formula & symmetry & system & functional & result \\
\hline
ordered In$_{0.8}$Ga$_{0.2}$As & Imm2 & uniaxial ε_[100] = -3%, ε$_⊥$ = 0 & DFT (r2SCAN) & lowest optical phonon frequency at Γ (imaginary shown as negative) 45.60 1/cm \\
AlAs$_3$Ga$_3$P & P3m1 & +2% biaxial strain parallel to (0001) & DFT (PBEsol) & lowest optical phonon frequency at Γ (imaginary shown as negative) 48.97 1/cm \\
CsF$_6$RbS & P3m1 & - & DFT (PBEsol) & lowest optical phonon frequency at Γ (imaginary shown as negative) 36.68 1/cm \\
AgKSe & P4/nmm & sheared by +1.8% between the [001] and [110] axes & DFT (r2SCAN) & lowest optical phonon frequency at Γ (imaginary shown as negative) 41.60 1/cm \\
Al3B2As5 & Imm2 & +1.5% biaxial strain in the (100) plane & DFT (PBEsol) & lowest optical phonon frequency at Γ (imaginary shown as negative) 73.59 1/cm \\
Ni$_3$Pb & Pm$\bar{3}$m & - & HISS & lowest optical phonon frequency at Γ (imaginary shown as negative) 119.7 1/cm \\
F$_2$GePb$_2$Te$_2$ & P$\bar{4}$m2 & - & DFT (PBEsol) & lowest optical phonon frequency at Γ (imaginary shown as negative) 23.27 1/cm \\
Fe$_2$PbTi & Fm$\bar{3}$m & - & DFT (r2SCAN) & lowest optical phonon frequency at Γ (imaginary shown as negative) 202.6 1/cm \\
ordered ZnSe$_{0.75}$Te$_{0.25}$ & Cm & - & DFT (PBEsol) & lowest optical phonon frequency at Γ (imaginary shown as negative) 45.20 1/cm \\
InMgRh$_2$ & P4/mmm & - & PET-OMat-S (machine-learned potential) & lowest optical phonon frequency at Γ (imaginary shown as negative) 90.42 1/cm \\
1T-palladium diselenide & - & - & HISS & lowest optical phonon frequency at Γ (imaginary shown as negative) 162.6 1/cm \\
HfP$_2$Ru$_2$ & I4/mmm & - & DFT (PBEsol) & lowest optical phonon frequency at Γ (imaginary shown as negative) 78.90 1/cm \\
Ce$_3$GaN & Pm$\bar{3}$m & - & DFT (PBEsol) & lowest optical phonon frequency at Γ (imaginary shown as negative) 82.77 1/cm \\
AgFeO$_4$ & I$\bar{4}$ & - & DFT (PBEsol) & lowest optical phonon frequency at Γ (imaginary shown as negative) 102.4 1/cm \\
S$_4$Se$_2$Sn$_2$Zr & P3m1 & under 3 GPa & PET-OMat-S+D3(BJ) (machine-learned potential) & lowest optical phonon frequency at Γ (imaginary shown as negative) 33.54 1/cm \\
monoclinic La₃Y₂LuSb₃P₃ & Cm & - & MACE-MPA-0 (machine-learned potential) & lowest optical phonon frequency at Γ (imaginary shown as negative) 70.49 1/cm \\
Ga$_2$Se$_2$Te & I4$_1$md & biaxially strained by +4.5% in the (100) plane, cell otherwise fixed & DFT (r2SCAN) & lowest optical phonon frequency at Γ (imaginary shown as negative) 37.70 1/cm; direction-averaged optical dielectric constant 5.869; directionally averaged long-wavelength refractive index 2.423 \\
CuLiS & P6$_3$/mmc & - & DFT (r2SCAN) & lowest optical phonon frequency at Γ (imaginary shown as negative) 52.74 1/cm \\
AgIn$_2$NaS$_2$Te$_2$ & C2 & - & DFT (PBEsol) & lowest optical phonon frequency at Γ (imaginary shown as negative) 35.93 1/cm \\
HfSTe & P-3m1 & - & rVV10 & lowest optical phonon frequency at Γ (imaginary shown as negative) 21.23 1/cm \\
L21 InNi$_2$Zr & - & - & hybrid DFT (HSE06) & lowest optical phonon frequency at Γ (imaginary shown as negative) 78.96 1/cm \\
Ba$_4$LiZn & P4/mmm & - & DFT (r2SCAN) & lowest optical phonon frequency at Γ (imaginary shown as negative) 24.79 1/cm \\
niobium dioxide fluoride & Cc & - & r²SCAN+D3(BJ) & lowest optical phonon frequency at Γ (imaginary shown as negative) 72.76 1/cm \\
Be$_2$HgS$_4$Zn & P$\bar{4}$2m & - & PET-OMAD-S (machine-learned potential) & lowest optical phonon frequency at Γ (imaginary shown as negative) 67.85 1/cm \\